Calculated properties

gaseous OsCp2, name: bis(cyclopentadienyl)osmium
functional: ωB97X-D3(BJ)
centre-to-ligand Os–C distance: 2.184 Å
∠Cp–Os–Cp: 180 deg